First-principles data

(010) orthorhombic IrRh₂In₃ surface (space group #65), t_film = 19.7 Å; r2SCAN+SOC (remark: doubtful: it includes the strain energy of another functional's geometry); surface energy 1.34 J/m²
rhombohedral Ga₄N₃P (space group #160), Vac_Ga (q = 0) center (site 2 of 4), vs. pure elements, 32 atoms/cell; r2SCAN+SOC; formation energy 4.92 eV
In₂Te₅(II); rVV10 (remark: doubtful); hole mass (harmonic mean over directions) 0.666 m_e
trigonal Cd₄Hg₂SeTe₅ (space group #156), P_Te center (site 5 of 5), 1/15 substitution; HSE; computed widest gap near the Fermi level 0.704 eV; computed gap between filled and empty levels 0.000 eV
(110) cubic ScPtAgZn surface (space group #216), t_film = 9.0 Å; HSE; computed band gap 0.00 eV
orthorhombic ScNi₃B₂ (space group #74), Ni_Sc (q = 0) center, 36-atom simulation cell; SOGGA11; density of states within about 0.4 eV of the Fermi level 0.494 states/eV per atom
(001) monoclinic Zr₃Au₂Zn₄ surface (space group #12), t_film = 21.0 Å; r2SCAN+SOC; computed band gap 0.00 eV
trigonal NbSnS₂Se₂ (space group #164), Vac_Se (q = 0) center, vs. pure elements, 24 atoms/cell; HSE06+D3(BJ) (remark: doubtful: it includes the strain energy of another functional's geometry); formation energy 2.14 eV